Simulation summary

r2SCAN meta-GGA predicts that Na4HgTl3 [P-4m2] has a mean Bader charge on sodium atoms of 0.77 e, a mean Bader charge on mercury atoms of -0.91 e and a mean Bader charge on thallium atoms of -0.73 e.
r2SCAN meta-GGA predicts that Mn₆Ge₂N [P4̄m2, #115] has a Fermi-level DOS projected onto Mn 3d orbitals (per eV per Mn atom) of 0.61, a Fermi-level DOS projected onto Ge 4s orbitals (per eV per Ge atom) of 0.021, a Fermi-level DOS projected onto Ge 4p orbitals (per eV per Ge atom) of 0.23 and a Fermi-level DOS projected onto N 2p orbitals (per eV per N atom) of 0.045.
HSE06 hybrid DFT gives AcNaOBr₂ [P4/nmm, #129] a calculated energy band gap of 5.52 eV.
r2SCAN+rVV10 predicts that Ba₅TeSe₄ [Immm, #71] has a ∂Eg/∂p of -47.5 meV/GPa, a calculated slope of Eg versus the natural logarithm of volume of 1.83 eV, a calculated volume deformation potential of the minimum direct band gap of 2.22 eV and a bulk modulus −V(∂P/∂V) of 38.5 GPa.